Simulation summary

## aluminium oxyfluoride (AlOF) in P41212
r2SCAN results
abs(CQ) for O: 3.43 MHz
highest NQR transition frequency for O: 1.02 MHz
electric field gradient (EFG) Vzz at fluorine nuclei: -5.89 ×10²¹ V/m²
EFG asymmetry parameter η at the F site: 0.80

## BaBe2B2O6 in Fddd
r2SCAN results
abs(CQ) for Be: 0.319 MHz
highest NQR transition frequency for Be: 0.169 MHz
electric field gradient (EFG) Vzz at boron nuclei: 2.80 ×10²¹ V/m²
EFG asymmetry parameter η at the B site: 0.15
abs(CQ) for B: 2.75 MHz
highest NQR transition frequency for B: 1.38 MHz